Within DFT-r2SCAN, BaMgZn4Al2 [R-3m] is found to have a real part of the relative permittivity at 633 nm of -6.5 and an imaginary part of the relative permittivity at 633 nm of 27. Sc6Ag5Sn [Immm] was studied in DFT-r2SCAN, where its real part of the relative permittivity at 633 nm equals -0.58 and its imaginary part of the relative permittivity at 633 nm equals 11. Within DFT-r2SCAN, ZrPdCuAl [P6₃mc, no. 186] is found to have a real part of the relative permittivity at 633 nm of 12 and an imaginary part of the relative permittivity at 633 nm of 14. La4SiTe3 [I4/mmm] was studied in r2SCAN+rVV10, where its real part of the relative permittivity at 633 nm equals 4.9 and its imaginary part of the relative permittivity at 633 nm equals 7.0. Within DFT-r2SCAN, YZrPd6 [P4/mmm] is found to have a real part of the relative permittivity at 633 nm of 33 and an imaginary part of the relative permittivity at 633 nm of 30. Within DFT-r2SCAN, Ca₃RhGe₃ [Cmcm, no. 63] is found to have a real part of the relative permittivity at 633 nm of 3.3 and an imaginary part of the relative permittivity at 633 nm of 21. Ba₂PdP [P2₁/m, no. 11] was studied in r2SCAN+rVV10, where its real part of the relative permittivity at 633 nm equals 7.1 and its imaginary part of the relative permittivity at 633 nm equals 12. La₂CoAuN [P4/mmm, no. 123] was studied in DFT-r2SCAN, where its real part of the relative permittivity at 633 nm equals -2.4 and its imaginary part of the relative permittivity at 633 nm equals 16. Ti₅VC₃ [C2/m, no. 12] was studied in DFT-r2SCAN, where its real part of the relative permittivity at 633 nm equals 5.3 and its imaginary part of the relative permittivity at 633 nm equals 17. Ti₂NbC₂ [C2/c, no. 15] was studied in DFT-r2SCAN, where its real part of the relative permittivity at 633 nm equals 2.6 and its imaginary part of the relative permittivity at 633 nm equals 18. Y₅Au₄Al [P4/mmm, no. 123] was studied in DFT-r2SCAN, where its real part of the relative permittivity at 633 nm equals -3.9 and its imaginary part of the relative permittivity at 633 nm equals 13. Within r2SCAN+rVV10, Y₄AuAsTe₂ [P2/m, no. 10] is found to have a real part of the relative permittivity at 633 nm of 4.4 and an imaginary part of the relative permittivity at 633 nm of 4.9.